DFT results

Crystal, Case, Theory, Remark, Result
HI/Rh(111) with 1.9 EtCp nm⁻² preadsorbed, A = 1.57 nm², r2SCAN+rVV10//rev-vdW-DF2, the same calculation in rev-vdW-DF2 missed its lab check on clean surfaces; an adsorbed state may be short-lived; the clean surface was searched harder than the layer; the slab's lower magnetic state isn't used; the clean surface's cell may differ in width, change in E_ads with respect to the pristine surface (positive = less strongly bound) 0.24 eV
F on O's site in amorphous In-Ga-Zn oxide (In:Ga:Zn = 10:1:1), mean over sites, HSE06 (relaxed in HSE06), "a learned potential made the glass; not checked against measurements; some sites trap no further electrons; some of its traps are shallow in r2SCAN, and may ionise in a larger cell", E_CBM - E(+/-) -1.07 eV
bixbyite Y₂O₃, "pair made of substitutional aluminum on the yttrium site and substitutional fluorine on the oxygen site (Al_Y–F_O), charge state -1, at the Y site coordinated by 6 O at 2.25–2.33 Å", r²SCAN, -, q_Bader(Y) for one atom 4.4 Å from the defect center 2.11 e; q_Bader(O) for one atom 4.8 Å from the defect center -1.46 e; q_Bader(O) for one atom 4.9 Å from the defect center -1.46 e; q_Bader(O) for one atom 5.1 Å from the defect center -1.45 e
"Co2 supported on trimethylsilylated α-cristobalite SiO₂(101) with OSiMe3 and OH surface densities of 2.4 and 2.4 nm⁻², respectively", most stable isomer lying flat on the surface, r2SCAN+rVV10, an atom lies within the surface, shortest Co-Co distance in the cluster 2.20 Å; shortest distance to a surface H atom 2.06 Å; overall charge state of the cluster from Bader charge analysis 0.20 e; net spin magnetization of the cluster by Hirshfeld partitioning 4.0 Bohr magnetons; cluster–substrate binding energy excluding the relaxation of the detached cluster (positive = bound) 1.48 eV